Cl-passivated Si(001)-2×1, reaction GeCl2(g) + Cl* → GeCl3* (insertion in a surface bond) at a surface Si atom, 2.36 nm² cell by HSE06-D3(BJ)//r2SCAN+rVV10 (remark: not checked against measurements) => adsorption energy prior to reaction (negative values indicate binding) -0.44 eV, relative energy of the product (non-interacting reactants taken as zero) -0.48 eV
amorphous gallium zinc oxide with an atomic Ga:Zn ratio of 1:5, Ga atom (bonded to 4 O; 2.80 Å from the defect) at interstitial H (charge +1; as a hydroxyl; nearest metals Zn at 2.4 Å, Zn at 2.5 Å, Zn at 2.5 Å, Zn at 2.6 Å and Zn at 2.6 Å) by HSE06 on r2SCAN geometries (remark: such values missed their lab check; a learned potential made the glass) => ⁷¹Ga C_Q 9.0 MHz
substitutional Ti at the In site with added H near the interface between amorphous Al2O3 and bixbyite In2O3(001), 3.7 Å into the bixbyite In2O3 from interface 1 by TASK (remark: one site in one model; one charge is only metastable; the same calculation in HSE06 missed its lab check) => thermodynamic charge transition level ε(+2/+1) above the valence-band maximum of bixbyite In2O3 2.79 eV
sapphire (Al2O3), palladium interstitial defect (Pd_i) by DFT-HSE06 => shortest Pd–O bond length, q = +2 2.08 angstrom, shortest Pd–O bond length, q = +1 2.07 angstrom, shortest Pd–O bond length, q = 0 2.03 angstrom, shortest Pd–O bond length, q = -2 2.18 angstrom
gas-phase reaction WCl2 → WCl + Cl by r2SCAN-D4//PBE0-D3(BJ) (remark: a ground state's spin is unsure) => bond dissociation energy at 298 K (as an enthalpy) 440.4 kJ mol⁻¹
NiSi(010) (Pnma, b < a and b < c) with 10.6 I atoms per nm² adsorbed on the clean surface, reaction HI(g) → I(surface) + 1/2 H2(g), 1.13 nm² cell by rev-vdW-DF2//r2SCAN+rVV10 (remark: not checked against measurements; a rebuilt layer, which a real surface needn't reach; the starting surface has a lower form) => average reaction energy from zero to this coverage -1.00 eV
InGaZnO4 in the amorphous state, O atom (neighbours Ga at 1.82 Å (which has 4 O), Ga at 1.84 Å (4 O), Ga at 2.01 Å (5 O); 2.35 Å from the defect) at interstitial H (charge -1; as H on metal; nearest metals In at 1.7 Å, Ga at 1.9 Å, Ga at 2.9 Å, In at 3.4 Å and In at 3.5 Å) by DFT-r2SCAN (remark: not checked against measurements; a learned potential made the glass; usually not the lowest form at this charge; without the cell's charged background, about 0.2 eV higher per unit of positive charge; with the core hole its sign may differ) => O 1s binding energy shift in the initial-state approximation, relative to the O mean in the pristine film -0.36 eV, O 1s BE shift (initial state only, same atom, defective minus pristine) -0.80 eV
wurtzite GaN (P63mc), interstitial Li, charge +1, no free-carrier scattering, 1e20 defects/cm³, averaged over directions by PBEsol (partly with r2SCAN force constants) + T-matrix and Boltzmann transport (remark: the same calculation in r2SCAN missed its lab check on dopants that give free carriers; the defect's scattering is probably a little low) => kL (T = 300 K, boundary scattering length 20 nm) 16.6 W/(m·K), kL (T = 300 K, boundary scattering length 100 nm) 39.0 W/(m·K), kL (T = 300 K, boundary scattering length 1000 nm) 83.6 W/(m·K)
gas-phase reaction HN(CH3)2 + cyclo[CH2SiH2CH2SiH2] → CH3N(CH3)SiH2CH2SiH2CH3, second reactant: a molecular model of a carbosilane ring of two Si; surface modeled: a low-k organosilicate by PW6B95-D3(BJ)//ωB97X-D3(BJ) (remark: not checked against measurements) => reaction enthalpy ΔHr (298 K) -129.6 kJ mol⁻¹
layered hexagonal (held flat) GaN with B on 16.7% of the cation sites, clamped to the wurtzite phase's (0001) plane at +1% biaxial strain, one quasi-random Ga40B8N48 cell by DFT (LDA) (remark: not checked against measurements) => relative energy with respect to the wurtzite film 413.6 meV per formula unit
Mo(110) with half a monolayer of O adsorbed at three-fold hollows in a (2×1) pattern, C atom (bonded to O and Ru, and to 3 Mo of the surface) of intact adsorbed RuCpEt(CO)2, coverage 0.89 per nm² by RPBE ΔSCF on r2SCAN+rVV10 geometries (remark: not checked against measurements) => core-level C 1s binding-energy shift (relative to C bonded to O and Ru in gaseous RuCpEt(CO)2, after adding the adsorbate-free surface's work function) -2.31 eV
zinc-blende SiGe (F-43m), interstitial F, an ordered alloy, charge +1, atom: Si with 1 F at 1.69 Å and 3 Ge at 2.37 Å, 1.7 Å from the defect by r2SCAN ΔSCF (remark: such values missed their lab check; metastable, as the same atoms form a lower defect; one k-point can split like atoms by about 0.3 eV; the frozen core may make Si's shifts 10 to 20% too large) => Si 2p BE shift vs. pristine crystal 1.36 eV, Si 2p initial-state CLS vs. defect-free bulk 1.13 eV, final-state contribution to the Si 2p core-level shift relative to the perfect crystal 0.23 eV
wurtzite Zn0.67Mg0.33O with Ti on 2.08% of the cation sites and compensating vacancies on 2.08% of the cation sites, stress-free, one quasi-random Zn30Mg16TiO48 cell by DFT (LDA) (remark: not checked against measurements) => unit-cell edge length a 3.216 angstrom, c-axis lattice parameter 5.099 angstrom
TiO2 (anatase, 12 f.u.) with 4 of the Ti sites occupied by Al and 2 of the O sites vacant, one quasi-random cell, stress-free, space group P1, the ideal anatase cell's axes a ≤ b by DFT (LDA) (remark: not checked against measurements) => unit-cell edge length a 3.459 angstrom, unit-cell edge length b 3.766 angstrom, c-axis lattice constant 9.936 angstrom, formula-unit volume 32.09 Å³, maximum angular distortion of the unit cell from 90° 7.3 degrees
non-crystalline Si3N4 with 4.3 surface NH2 and 4.3 surface NH per square nanometer, reaction [C5H7O2]* + Ru(tmm)(CO)3 → [C5H7O2]Ru(tmm)(CO)2* + CO (Ru(tmm)(CO)3 = tricarbonyl(trimethylenemethane)ruthenium) at a full inhibitor layer of acetylacetone (enol) (bound by Hacac + NH2* → C5H7O2* + NH3; 3.4 per nm²), 1.16 nm² cell, gas at 10 Pa by transition-state theory on r2SCAN+rVV10 (remark: not checked against measurements; its edge-sharing tetrahedra may be unusually reactive; one patch of a glass that a learned potential made; the slab has a lower form; with estimated vibrations) => Ea,des of the gaseous product at 250 °C (Arrhenius) 0.12 eV, log10(A_des / s⁻¹) for the gaseous product at 250 °C 13.6, log10 of the desorption rate constant of the gaseous product in s⁻¹ at 250 °C 12.4
amorphous SiO2 with 4.1×10¹⁴ OH/cm², reaction [C5H13O2Si]* + Ru(PhEt)(Et-chd) → [C5H13O2Si]Ru(PhEt)* + Et-chd (Ru(PhEt)(Et-chd) = (1-ethyl-1,4-cyclohexadiene)(ethylbenzene)ruthenium) at a full inhibitor layer of trimethoxy(propyl)silane (bound by Si(nPr)(OMe)3 + H* → SiC5H13O2* + CH4O; 2.8 per nm²), less one molecule per cell,, 1.45 nm² cell, gas at 10 Pa by transition-state theory on HSE06-D3(BJ)//r2SCAN+rVV10 (remark: not checked against measurements; from a constrained structure, not a true saddle; one patch of a glass that a learned potential made; the constraint may raise the top; the products lie above the transition state; the slab has a lower form; with estimated vibrations) => log10 of the rate constant from the adsorbed state in s⁻¹ at 250 °C -17.5
clean (0001) surface of ruthenium, reaction Ru(EtCp)2 → C14H17Ru* + H* (by C-H scission; Ru(EtCp)2 = bis(ethylcyclopentadienyl)ruthenium) at a full inhibitor layer of chlorotrimethylsilane (bound by SiMe3Cl → SiC3H8Cl* + ½ H2; 1.9 per nm²), 1.57 nm² cell, gas at 10 Pa by transition-state theory on rev-vdW-DF2//r2SCAN+rVV10 (remark: not checked against measurements; an unconfirmed saddle; assumes that the H is carried off; other bonds change too; the inhibitors move aside, over an unknown barrier; with estimated vibrations) => log10 of the net turnover frequency in s⁻¹ at 150 °C, neglecting competing reactions 4.2, log10 of the net turnover frequency in s⁻¹ at 250 °C, neglecting competing reactions 4.1, log10 of the net turnover frequency in s⁻¹ at 350 °C, neglecting competing reactions 4.1
Al(C2H5)2(EtCp) adsorbed on Al/Ni-terminated NiAl(110) by optB88-vdW//rev-vdW-DF2 (remark: the same calculation in rev-vdW-DF2 missed its lab check; a bond is so stretched that an adsorbate may be little more than its pieces; some starts fell apart, so it may be short-lived) => adsorption energy E_ads (negative = bound) -1.34 eV, ΔEf (vs. Al(s), CH4(g), H2(g)) 8.16 eV
CoSi(100) slab with one Sn atom substituted at the Si site 0.6 Å below its Co/Si-terminated surface, Sn relaxes off the site by BEEF-vdW on rescaled rev-vdW-DF2 geometries (remark: the same calculation in rev-vdW-DF2 missed its lab check on pure metals; the clean slab may be magnetic) => substitution energy E_sub (Sn from solid α-Sn, Si to solid Si) 0.96 eV
Ga2O3 in the amorphous state, reaction Ga-O + H2O → Ga-OH + H-O of one molecule with one Ga-O bond, at one 1.84 Å bond picked as typical, with the attacked Ga bonded to 5 O, and the leaving O to 3 Ga at angles of 99° and 129° to the bond by r2SCAN+rVV10 (remark: a learned potential made the glass; other bonds change too) => ΔZPE of the pre-reaction complex (vs. free molecule + bare glass) 0.12 eV
amorphous In-Ga-Zn-O (In:Ga:Zn = 2:1:1), Ga atom (bonded to 4 O; 2.70 Å from the defect) at interstitial H (charge -1; as H on metal; nearest metals Zn at 1.6 Å, In at 2.1 Å, Ga at 2.7 Å, Zn at 2.8 Å and In at 3.2 Å) by LAK on r2SCAN geometries (remark: such values missed their lab check; a learned potential made the glass; usually not the lowest form at this charge) => ⁷¹Ga C_Q 14.0 MHz
monoclinic HfO2 (P21/c), substitutional beryllium on the hafnium site (BeHf), net spin 1 μB at charge -1 and 0 μB at charge -2 by r2SCAN + one-dimensional multiphonon theory with HSE06 coupling (remark: it has rearranged away from the named sites; one charge is never the lowest (negative U); the host also self-traps holes; from an extrapolated curve; near or past the s-wave limit, so it only shows fast capture; such values missed their lab check badly, and real capture can be far faster) => hole trapping cross-section at 300 K, direct multiphonon mechanism, trap charge -2 before capture 4e-15 cm²
Mo2N(001) slab (β phase, Mo/N termination) with Mo(NH3)(CO)4 adsorbed by rev-vdW-DF2 => q_ads (Bader) -2.09 e, work function shift on adsorption at 1 adsorbate per 1.62 nm² -0.22 eV, top harmonic vibrational frequency of the adsorbed species 3463 cm⁻¹
Sn3Ca4O10 (P21/c) by DFT (LDA) (remark: the Ruddlesden-Popper cell can't hold tilts that may lower it) => static εr (at 0 K) 14.5